First-principles data

EuPd2P2 (space group I4/mmm, no. 139)
functional: r2SCAN meta-GGA
density ρ: 8.28 g/cc
energy above the convex hull of competing phases: -10 meV per atom
cohesive energy: 4.42 eV atom⁻¹
total density of states (TDOS) at E_F: 0.50 per eV per atom

TlAu2(CN)3 (space group R3m, no. 160)
functional: r2SCAN meta-GGA
density ρ: 5.98 g/cc
cohesive energy: 4.82 eV atom⁻¹